DFT results

crystal; symmetry; system; theory; result
Ga3AlSb4 (gallium aluminum antimonide); Amm2; -; LDA; longest distance from Ga to its first shell of neighbours 2.632 Å
Ga2AlSb3; Imm2; -; GGA-PBE; longest distance from Ga to its first shell of neighbours 2.693 Å
In2GaAlO6 (indium gallium aluminum oxide); Cm; under biaxial strain of +3% in the (001) plane; GGA-PBE; "longest distance from Ga to its first shell of neighbours 2.287 Å; strain normal to the (001) plane -1.216 %"
InGaTe2; I222; +0.75% uniaxial strain along [100]; GGA-PBE; "longest distance from Ga to its first shell of neighbours 3.640 Å; mean transverse strain -0.194 %"
InGa2PAs2; Imm2; under biaxial strain of -1% in the (001) plane; GGA-PBEsol; "longest distance from Ga to its first shell of neighbours 2.453 Å; strain normal to the (001) plane 0.955 %"
Ga4P3N; Cm; under biaxial strain of +1.2% in the (010) plane; GGA-PBE; "longest distance from Ga to its first shell of neighbours 2.454 Å; strain normal to the (010) plane -0.714 %"
Mg2GaAl3O8; C2/m; -1.6% biaxial strain in the (100) plane; GGA-PBE; "longest distance from Ga to its first shell of neighbours 2.019 Å; strain normal to the (100) plane 1.438 %"
gallium-I; -; under biaxial strain of -1.2% in the (001) plane; GGA-PBEsol; "longest distance from Ga to its first shell of neighbours 2.744 Å; strain normal to the (001) plane 0.921 %"
intermetallic CuGaAl; Fmmm; under biaxial strain of -1.5% in the (001) plane; GGA-PBEsol; "longest distance from Ga to its first shell of neighbours 3.278 Å; strain normal to the (001) plane 1.323 %"
In3GaPAs3; Pmm2; uniaxially strained by -0.75% along [100]; GGA-PBEsol; "longest distance from Ga to its first shell of neighbours 2.490 Å; mean transverse strain 0.206 %"
GaAl2BAs4; Cm; 1 GPa; GGA-PBE; "longest distance from Ga to its first shell of neighbours 2.522 Å; change in volume -1.719 %"
InGaAlSb3 (indium gallium aluminum antimonide); Imm2; uniaxially strained by -1% along [001]; GGA-PBEsol; "longest distance from Ga to its first shell of neighbours 2.672 Å; mean transverse strain 0.341 %"
Ga3Al3NAs5; Pmm2; under biaxial strain of -1.6% in the (001) plane; GGA-PBE; "longest distance from Ga to its first shell of neighbours 2.445 Å; strain normal to the (001) plane 1.484 %"
In3GaPSb2As; Pmm2; -2% uniaxial strain along [001]; GGA-PBEsol; "longest distance from Ga to its first shell of neighbours 2.614 Å; mean transverse strain 0.711 %"
Sc2AlGaO6; Cm; -2.4% biaxial strain in the (010) plane; GGA-PBE; "longest distance from Ga to its first shell of neighbours 1.919 Å; strain normal to the (010) plane 1.394 %"
intermetallic Ag6GaBi; Pmm2; under biaxial strain of -1.5% in the (001) plane; GGA-PBE; "longest distance from Ga to its first shell of neighbours 3.117 Å; strain normal to the (001) plane 1.855 %"